1. amorphous Si92Y8 oxynitride with 10% N: DFT-HSE06 (remark: a learned potential made the glass) calculated gap with tail states 4.739 eV
2. glassy ZrO2–TiO2–La2O3 (52.1 mol% ZrO2, 43.8 mol% TiO2, 4.2 mol% La2O3): r2SCAN+rVV10 (remark: a learned potential made the glass; this method failed its lab check; its conductivities tend to be low) Allen-Feldman thermal conductivity (100 K) 0.474 W/(m K), Allen-Feldman thermal conductivity (150 K) 0.686 W/(m K), Allen-Feldman thermal conductivity (200 K) 0.841 W/(m K), Allen-Feldman thermal conductivity (250 K) 0.950 W/(m K), Allen-Feldman thermal conductivity (400 K) 1.12 W/(m K), Allen-Feldman thermal conductivity (500 K) 1.18 W/(m K)
3. amorphous Ge27Te46Se27: r2SCAN+rVV10 (remark: a learned potential made the glass) density 4.941 g/cm³, Young's modulus 16.467 GPa, mean coordination 2.597, mean bond length 2.560 Å, formation energy -0.040 eV/atom
4. glassy TiO2–Nb2O5–SiO2 (50.3 mol% TiO2, 17 mol% Nb2O5, 32.7 mol% SiO2): r2SCAN+rVV10 (remark: a learned potential made the glass; this method failed its lab check; its conductivities tend to be low) Allen-Feldman thermal conductivity at 300 K 0.879 W/(m K), thermal diffusivity at 300 K 0.401 mm²/s
5. glassy Si0.62B0.28Ca0.1O0.57N0.79: r2SCAN+rVV10 (remark: a learned potential made the glass) mean Born charge (B) 2.03 e, mean Born charge (Ca) 2.43 e, mean Born charge (N) -2.17 e, mean Born charge (O) -1.87 e, mean Born charge (Si) 3.19 e
6. amorphous Ge23Sb6Se47S24: r2SCAN+rVV10 (remark: a learned potential made the glass; this method failed its lab check; its conductivities tend to be low) Allen-Feldman thermal conductivity (100 K) 0.115 W/(m K), Allen-Feldman thermal conductivity (150 K) 0.123 W/(m K), Allen-Feldman thermal conductivity (200 K) 0.127 W/(m K), Allen-Feldman thermal conductivity (250 K) 0.129 W/(m K), Allen-Feldman thermal conductivity (400 K) 0.131 W/(m K), Allen-Feldman thermal conductivity (500 K) 0.132 W/(m K)
7. glassy O66.67Hf33.33, hafnium-site thallium (Tl_Hf): DFT-HSE06 (remark: this method missed its lab check; a learned potential made the glass) standard deviation over sites of the vertical level above valence band (charge -1 to -2) 0.23 eV, standard deviation over sites of the vertical level above valence band (charge -2 to -1) 0.60 eV, standard deviation over sites of the vertical level above valence band (charge -2 to -3) 0.55 eV, standard deviation over sites of the vertical level above valence band (charge -3 to -2) 0.57 eV
8. non-crystalline Cu64Y23Ti13 (at.%): DFT-r2SCAN (remark: a learned potential made the glass) harmonic heat capacity (500 K) 0.364 J/(g K), harmonic heat capacity (600 K) 0.366 J/(g K)
9. glassy Ta2O5–SiO2–Al2O3–TiO2 (39.6 mol% Ta2O5, 31.3 mol% SiO2, 9.7 mol% Al2O3, 19.4 mol% TiO2): r2SCAN+rVV10 (remark: a learned potential made the glass) density 5.63 g/cm³
10. glassy Al2O3–Ta2O5 (95 mol% Al2O3, 5 mol% Ta2O5): r2SCAN+rVV10 (remark: a learned potential made the glass) harmonic heat capacity (100 K) 0.199 J/(g K), harmonic heat capacity (150 K) 0.351 J/(g K), harmonic heat capacity (200 K) 0.488 J/(g K), harmonic heat capacity (250 K) 0.601 J/(g K), harmonic heat capacity (300 K) 0.690 J/(g K), harmonic heat capacity (400 K) 0.815 J/(g K)
11. glassy HfO2-ZrO2-SiO2 (molar ratio 55:29:16): r2SCAN+rVV10 (remark: a learned potential made the glass) electronic dielectric constant 4.15, static dielectric constant 17.8
12. glassy Sb35Te30Se35 (at.%): r2SCAN+rVV10 (remark: a learned potential made the glass; this method failed its lab check; its conductivities tend to be low) Allen-Feldman thermal conductivity at 300 K 0.162 W/(m K), thermal diffusivity at 300 K 0.132 mm²/s
13. amorphous In54Sn24Zn14Si8 oxide: r2SCAN+rVV10 (remark: a learned potential made the glass) Cahill-Pohl minimum thermal conductivity at 300 K 0.92 W/(m K), Cahill-Pohl minimum thermal conductivity at high temperature 1.0 W/(m K), longitudinal speed of sound 5.03 km/s, transverse speed of sound 2.57 km/s
14. glassy O60Sr20Ti20, oxygen-site hydrogen (H_O), arithmetic mean over sites, Fermi level at E_V, with respect to molecular H2 and molecular O2: DFT-r2SCAN (remark: the same calculation in HSE06 failed its lab check; a learned potential made the glass) formation energy (charge +1) 1.66 eV, formation energy (charge 0) 4.94 eV, formation energy (charge -1) 8.51 eV
15. glassy O71.43Nb28.57, chlorine interstitial (Cl_i): DFT-HSE06 (remark: this method missed its lab check; a learned potential made the glass) standard deviation over sites of the vertical level above valence band (charge 0 to -1) 0.32 eV, standard deviation over sites of the vertical level above valence band (charge -1 to 0) 0.11 eV
16. amorphous Zr64Si36 oxide: r2SCAN+rVV10 (remark: a learned potential made the glass) density 4.37 g/cm³
17. amorphous Zr54La46 oxynitride with 11% N: r2SCAN+rVV10 (remark: a learned potential made the glass; this method failed its lab check; its conductivities tend to be low) Allen-Feldman thermal conductivity at 300 K 0.812 W/(m K), thermal diffusivity at 300 K 0.360 mm²/s
18. glassy O62.5Al25Hf12.5, oxygen-site iodine (I_O), site average: DFT-r2SCAN (remark: the same calculation in HSE06 failed its lab check; a learned potential made the glass) transition level above valence band (+1/0) 4.01 eV, transition level above valence band (0/-1) 4.06 eV, transition level above valence band (+1/-1) 4.04 eV
19. glassy O55.56Na22.22Si22.22, silicon-site iron (Fe_Si), site average: DFT-HSE06 (remark: this method failed its lab check; a learned potential made the glass; HSE06 spreads holes too much in silica; only 3 of 6 sites gave a value) effective correlation energy U (charge 0) 1.64 eV
20. glassy C61H39 (ρ = 1.629 g/cm³): r2SCAN+rVV10 (remark: a learned potential made the glass) Young's modulus 77.107 GPa, mean coordination 3.242, mean bond length 1.436 Å, formation energy 0.145 eV/atom, pressure 2.514 GPa
21. glassy B35C28H10N27 (ρ = 2.895 g/cm³): r2SCAN with HSE06's shift (remark: a learned potential made the glass; this method failed a lab check: refractive index) refractive index at 633 nm 2.698
22. glassy Ge23Te38Se39 (at.%): r2SCAN+rVV10 (remark: a learned potential made the glass) density 4.79 g/cm³
23. glassy Si78N17O5 (at.%, ρ = 2.291 g/cm³): r2SCAN+rVV10 (remark: a learned potential made the glass; this method failed its lab check; its conductivities tend to be low) Allen-Feldman thermal conductivity at 300 K 0.736 W/(m K), thermal diffusivity at 300 K 0.437 mm²/s
24. glassy Si0.45Y0.39Ta0.16O1.26N0.42: DFT-HSE06 (remark: a learned potential made the glass) calculated gap with tail states 4.067 eV